| formula | case | functional | remark | Arrhenius activation energy of the surface reaction starting from the adsorbed state at 250 °C [eV] | log10(k/s⁻¹) from the adsorbed state at 250 °C | common logarithm of the rate coefficient for the reverse process (per second) at 250 °C | log10 of the probability of reaction per gas-surface collision at 250 °C |
|---|---|---|---|---|---|---|---|
| amorphous SiO2 with 4.1 OH/nm² | reaction O-H* + Ru(EtCp)2 → O-Ru(EtCp)* + EtCpH (Ru(EtCp)2 = bis(ethylcyclopentadienyl)ruthenium) at a full inhibitor layer of HCOOH (bound by HCOOH + OH* → CHO2* + H2O; 4.1 per nm²), less one molecule per cell,, 1.45 nm² cell, gas at 10 Pa | transition-state theory on rev-vdW-DF2//r2SCAN+rVV10 | not checked against measurements; from a constrained structure, not a true saddle; one patch of a glass that a learned potential made; the slab has a lower form; with estimated vibrations | 2.81 | -16.0 | 6.9 | -28.1 |